Calculated properties

## FeCo6Zn3 [P21/m]
r²SCAN results
bulk modulus: 169 GPa

## Cd2AuAlS4 [#121]
r²SCAN results
calculated least direct gap: 1.21 eV

## (01-12) La2CoGaO6 surface [#148], against: InP
band alignment (HSE06, as a correction to r2SCAN+rVV10) results
remark: a learned potential puts a cut that couldn't be used 0.40 J/m² lower
barrier for electrons from InP by HSE06: 2.79 eV
barrier for holes from InP by HSE06: -0.50 eV
limiting barrier from InP by HSE06: -0.50 eV

## (100) orthorhombic perovskite HoGaO3 surface
GGA-PBEsol results
surface energy: 1.38 J/m2

## Zn16AsSe15 [Cm]
r2SCANh results
magnetic moment: 0.03 μB/atom

## ThCu4Ag [F-43m]
r²SCAN results
volume: 15.7 Å³/atom

## BiSc15In32O72 [P3]
r²SCAN results
formation energy: -2.42 eV/atom

## Cu5Ge2 [#63], phosphorus in an interstitial position
r²SCAN results
remark: with one Cu atom pushed out of its site
volume that one added P atom takes up: 17.3 Å³

## Ca23MgHf4O32 [#65]
r2SCAN0 results
density: 4.25 g/cm³
energy above competing phases: 29 meV/atom

## Ge15TaTe8Se8 [#1]
r²SCAN results
shear modulus: 21 GPa
Young's modulus: 52 GPa

## ordered CdSe0.25S0.75 [#31], nickel in an interstitial position
r2SCAN+rVV10 results
binding energy of one added Ni atom: -1.80 eV
volume that one added Ni atom takes up: 10.1 Å³
change of the cell's net moment with one Ni atom added: 0.00 μB

## ZrFeP [Pnma]
r2SCAN+rVV10 results
calculated band gap: 0.00 eV

## CaSnO3 [Cmcm]
r²SCAN results
density: 5.64 g/cm³
energy above competing phases: 33 meV/atom
cohesive energy: 5.24 eV/atom
measured: CaSnO3 (perovskite type, Pnma): density 5.572 g/cm³ (X-ray cell volume)

## W2Ni3Pt4 [C2/m], (310) surface
r²SCAN results
remark: on (310), with the saddle 0.90 eV below the gas
barrier to splitting gaseous H2S in r2SCAN: 0.00 eV

## scheelite-type BaMoO4 [#88], chlorine in an interstitial position
the study of a defect (r2SCAN, against HSE06's band edges) results
defect's formation energy in mid-gap, under the growth that favours it: 2.29 eV
interstitial's formation energy in mid-gap, from its element: 1.09 eV

## Ag4ZrIr3(SO4)8 [#2]
r2SCANh results
remark: the magnetic order is undecided
largest atomic moment: 0.56 μB
magnetisation: 0.02 T